Computed values

* carborundum (space group F$\bar{4}$3m), shear displacement of 1/2[1$\bar{1}$0] across the (111) slip plane, shuffle set, ε$_{xx}$ = ε$_{yy}$ = −2% with x and y in the slip plane: LDA on r2SCAN geometries (remark: not checked against measurements) γ$_{us}$ (normal and lateral relaxation) 3330 mJ/m²
* elemental tin (space group I4$_1$/amd), shear displacement of 1/2[1$\bar{1}$1] across the (011) slip plane: RPBE on r2SCAN geometries (remark: not checked against measurements) unstable stacking energy, atoms relaxed only perpendicular to the fault plane 236 mJ/m²
* zinc(II) selenide (space group F$\bar{4}$3m), shear displacement of 1/6[11$\bar{2}$] across the (111) slip plane, slip between the narrowly spaced planes (glide set), 2×10²⁰ conduction electrons per cubic centimetre: LDA on r2SCAN geometries (remark: not checked against measurements) unstable stacking energy, atoms relaxed only perpendicular to the fault plane 818 mJ/m², generalised stacking fault energy at complete slip, with relaxation restricted to the normal direction 25.0 mJ/m²
* cobalt monoaluminide (space group Pm$\bar{3}$m), glide by [001] on the (110) slip plane, stretched by 3% perpendicular to the plane, with the work term for that constant stress included: LDA on r2SCAN geometries (remark: not checked against measurements) unstable stacking energy, atoms relaxed only perpendicular to the fault plane 1674 mJ/m²
* Ta (space group Im-3m), slip by 1/2[1-11] on (110), under 3% tensile strain along the plane's normal, counting the work against that constant stress: RPBE on r2SCAN geometries (remark: not checked against measurements) unstable stacking energy, atoms relaxed only perpendicular to the fault plane 583 mJ/m²
* gallium(III) arsenide (space group F$\bar{4}$3m), shear displacement of 1/2[1$\bar{1}$0] across the (111) slip plane, slip between the closely spaced atomic planes (glide set): r2SCAN (remark: not checked against measurements) unstable stacking energy, atoms relaxed only perpendicular to the fault plane 3580 mJ/m², fraction of the full slip at which the generalized stacking fault energy peaks, relaxed only along the normal 0.5, ideal shear strength (atoms relaxed only normal to the slip plane) 34.70 GPa
* InP (space group F-43m), slip by 1/2[1-10] on (111), in the shuffle set, under 2% compressive biaxial strain in the plane: LDA on r2SCAN geometries (remark: not checked against measurements) γ$_{us}$ (normal and lateral relaxation) 754 mJ/m²
* WSi2 (space group I4/mmm), slip by 1/2[1-11] on (110), between atomic planes 2.27 Å apart: PBEsol on r2SCAN geometries (remark: not checked against measurements) γ$_{us}$ (normal and lateral relaxation) 2042 mJ/m²
* Cu$_3$Pd (space group Pm$\bar{3}$m), shear displacement of 1/2[1$\bar{1}$0] across the (111) slip plane, cut between adjacent atomic planes with a spacing of 2.12 Å: r2SCAN (remark: not checked against measurements) γ$_{us}$ (normal and lateral relaxation) 264 mJ/m², fraction of the full slip at which the generalized stacking fault energy peaks, also relaxed laterally 0.72
* gallium(III) antimonide (space group F$\bar{4}$3m), shear displacement of 1/2[1$\bar{1}$0] across the (111) slip plane, shuffle plane, 3% tension along the slip-plane normal, work done against that constant stress included: r2SCAN (remark: not checked against measurements) γ$_{us}$ (normal and lateral relaxation) 964 mJ/m², fraction of the full slip at which the generalized stacking fault energy peaks, also relaxed laterally 0.5
* zinc(II) sulfide (space group F$\bar{4}$3m), shear displacement of 1/2[1$\bar{1}$0] across the (111) slip plane, on the shuffle plane, electron density n$_e$ = 10×10²⁰ /cm³ (free carriers): LDA on r2SCAN geometries (remark: not checked against measurements) unstable stacking energy, atoms relaxed only perpendicular to the fault plane 816 mJ/m²
* BN (space group F-43m), slip by 1/2[1-10] on (111), in the shuffle set: r2SCAN (remark: not checked against measurements) γ$_{us}$ (normal and lateral relaxation) 7031 mJ/m², fraction of the full slip at which the generalized stacking fault energy peaks, also relaxed laterally 0.5